Computed values

At the r2SCAN level, $\mathrm{v_{S}}^{×}$ in UPS (#129) (24-atom supercell, referenced to the pure elements) (remark: doubtful: it includes the strain energy of another functional's geometry) shows an E$_{form}$ of 4.2 eV. According to SCAN, $\mathrm{O_{i}}^{×}$ in Zr$_3$Hf$_3$CN$_5$ (#25) (24-atom supercell, referenced to the pure elements) (remark: doubtful: it includes the strain energy of another functional's geometry) has an E$_{form}$ of -0.6 eV. According to LAK, $\mathrm{v_{Pt}}^{×}$ in Pt$_2$B (#70) (supercell size: 24 atoms, chemical potential limit: B-rich) (remark: doubtful: it includes the strain energy of another functional's geometry) has an E$_{form}$ of 0.4 eV. According to PBEsol, $\mathrm{Ga_{Al}}^{×}$ (site 1 of 2) in Al$_5$GaP$_6$ (#157) (36-atom supercell, referenced to the pure elements) has an E$_{form}$ of 0.4 eV. At the PBEsol level, $\mathrm{v_{Ti}}^{×}$ in AgTi$_2$ZrN (#123) (30-atom supercell, referenced to the pure elements) shows an E$_{form}$ of 2.4 eV. According to PET-OMat-S+D3(BJ) (machine-learned potential), $\mathrm{v_{S}}^{×}$ (site 6 of 8) in TiZr$_2$HfS$_8$ (#8) (24-atom supercell, referenced to the pure elements) has an E$_{form}$ of 3.6 eV. According to HSE06, a neutral W interstitial in AgBiW2O8 (C2/m) (24-atom cell, from the pure elements) (remark: doubtful: it includes the strain energy of another functional's geometry) has an E$_{form}$ of 4.6 eV. According to r2SCAN, $\mathrm{v_{Al}}^{×}$ (site 1 of 2) in SnAl$_2$ZnO$_6$ (#146) (40-atom supercell, referenced to the pure elements) has an E$_{form}$ of 12.2 eV. According to r2SCAN, a neutral He interstitial in Fe2AlGe (Pm-3m) (32-atom cell, from the pure elements) has an E$_{form}$ of 4.7 eV. At the SevenNet-0 (machine-learned potential) level, $\mathrm{v_{Te}}^{×}$ in NbZrSe$_2$Te$_2$ (#10) (24-atom supercell, referenced to the pure elements) (remark: doubtful: it includes the strain energy of another functional's geometry) shows an E$_{form}$ of 1.9 eV. According to r2SCAN, $\mathrm{v_{Sb}}^{×}$ in Ti$_4$N$_2$PSb (#187) (32-atom supercell, referenced to the pure elements) has an E$_{form}$ of 0.9 eV. According to PBEsol, $\mathrm{v_{Ti}}^{×}$ in Al$_3$Co$_4$Ti (#139) (32-atom supercell, referenced to the pure elements) has an E$_{form}$ of 3.3 eV. At the PBEsol level, a neutral O interstitial in SrBi2HfO6 (R3) (30-atom cell, from the pure elements) shows an E$_{form}$ of 0.5 eV. According to MS-B86bl, $\mathrm{v_{Te}}^{×}$ (3-fold site) in TeAs$_2$ (#164) (supercell size: 63 atoms, chemical potential limit: Te-rich) (remark: doubtful: it includes the strain energy of another functional's geometry) has an E$_{form}$ of 1.3 eV. At the rev-vdW-DF2 level, $\mathrm{Ti_{Ta}}^{×}$ in Mo$_4$NbTa$_2$Ti (#166) (32-atom supercell, referenced to the pure elements) (remark: doubtful: it includes the strain energy of another functional's geometry) shows an E$_{form}$ of 0.4 eV. At the PBEsol level, $\mathrm{v_{Sn}}^{×}$ (site 4 of 4) in ordered Sn$_{0.5}$Ge$_{0.0625}$Si$_{0.4375}$ (#81) (32-atom supercell, referenced to the pure elements) shows an E$_{form}$ of 1.5 eV.